formula & system & functional & remark & quadrupole coupling C_Q of ¹⁷O [MHz] \\
\hline
a-InGaZnO$_{4}$ (cooling rate 270 K/ps) & O atom (bonded to 1 In, 2 Ga and 1 Zn; 3.56 Å from the defect) at interstitial H (charge +1; as a hydroxyl; nearest metals Ga at 2.6 Å, Zn at 2.7 Å, In at 2.7 Å, In at 3.0 Å and In at 3.0 Å) & LAK on r²SCAN geometries & such values missed their lab check; a learned potential made the glass; includes a lasting rearrangement of the glass; the sign means little, as η is near 1 & 1.91 \\